Calculated properties

## bare TiN(100), ordered monolayer of the alkyne C6H10 (R-C≡CH → RCC* + ½ H2, R = butyl)
BEEF-vdW on rev-vdW-DF2 geometries results
remark: this kind of calculation missed its lab check
most stable coverage by energy per molecule (among 3.2, 3.74 and 4.48): 3.20 molecules/nm²

## ordered Hf0.5Zr0.5O2 in P-1, No. 2, point defect Sb_Zr, an ordered alloy
HSE06 hybrid DFT results
remark: the host's gap may be too narrow; this method missed its lab check
(+1/-1) CTL above the VBM: 3.20 eV
(+1/-1) CTL below the CBM: 2.25 eV